MgF2(110), ligand transfer F* + BCl3 → Cl* + BFCl2, which hands Cl to a top Mg atom (originally bonded to 5 F; already with 1 Cl in place of as many F), cell area 1.58 nm²
functional: r²SCAN+rVV10
remark: the product has a lower form
length of the new Cl-Mg bond in the product: 2.49 Å